Simulation summary

formula, space group, system, theory, remark, result
a Si dangling bond (backed by three O) near the interface of SiO2 on Si0.5Ge0.5(001) strained to Si, -, "3.6 Å into the amorphous SiO2 from interface 2, total charge 0, reaction: Si-H + HCl → Si-Cl + H2", HSE06 + transition-state theory with a kT/h prefactor, one path at one site in one model; the products have a lower arrangement; not checked against measurements, log10(k_rev/s⁻¹) with zero-point energy correction at 125 °C -13.0; log10(k_rev/s⁻¹) with zero-point energy correction at 400 °C -2.2
zinc blende cadmium telluride, -, hydrogen-on-tellurium substitution, HSE, "spin-orbit coupling matters here, and is left out; this method missed its lab check", E(+/−) - E_VBM 1.38 eV; E_CBM - E(+/−) 0.19 eV
F at the Σ9 symmetric tilt GB in bcc W with boundary plane (114) and tilt axis [1-10], -, "interstitial segregant, 1.17 atoms/nm² of boundary", PBEsol + SOC + Landauer transport, the same calculation in r2SCAN missed its lab check on pure metals' clean boundaries; may not be converged, solute-induced increase in specific grain boundary resistance 0.080 fΩ m²; areal resistance 1.68 fΩ m²; mean reflection coefficient for electrons 57.5 %; areal Landauer conductance 0.3426 ×10¹⁵ S/m²
rhenium, No. 194, "suspended 0.48 nm diameter [10-10]-oriented nanowire, 6 atoms per unit cell", r²SCAN, "magnetic here, unlike the bulk, perhaps spuriously; functionals differ widely on its moments; another spin state competes; another spin state is nearly tied, and may conduct very differently", "g(EF), electronic density of states per atom at the Fermi level 0.448 states/(eV atom)"
a-InGaO (In:Ga = 2:1), -, "O atom (neighbours Ga at 1.85 Å (which has 4 O), In at 2.22 Å (6 O), In at 2.33 Å (6 O), In at 2.38 Å (6 O)), defect-free quenched configuration #7, spectral broadening 1 eV, measured ZnO peak used as the energy calibration standard", LAK with a full core hole on r2SCAN geometries, not checked against measurements; a learned potential made the glass, X-ray absorption cross-section σ at O K-edge peak 1 of 2 1.34 Mb; X-ray absorption cross-section σ at the 2nd of 2 O K-edge peaks 0.68 Mb
clean Ge(001)-2x1, -, "neutral N atom on Ge's site, lateral cell area of 1.28 nm²", RPBE//r2SCAN+rVV10, r2SCAN+rVV10 missed its lab check; includes a rearrangement of the surface, "E_seg, 9th → 3rd layer, between dimer rows (negative if favorable) 0.11 eV"
Ta5N6, P63/mcm, Ru migration by the interstitial mechanism, r²SCAN, -, QTAIM charge of Ru in the ground-state configuration 0.83 e; magnetic moment of the ruthenium atom in the minimum-energy configuration 0 μB; defect relaxation volume in the ground state 6.6 Å^3; d_min(Ru-N) in the lowest-energy configuration 2.11 angstrom
"H2_ads → 2 H_ads on Ru(10-15) (preadsorbed acac, 2.4 nm⁻²)", -, "1.69 nm² cell, acac: acetylacetonate", harmonic transition-state theory on optB88-vdW//rev-vdW-DF2, the same calculation in rev-vdW-DF2 missed its lab check on clean surfaces' barriers; it may split as it lands, log10(kf/s⁻¹) at 200 °C 12.4; log10(kf/s⁻¹) at 300 °C 12.5; log10(kf/s⁻¹) at 400 °C 12.6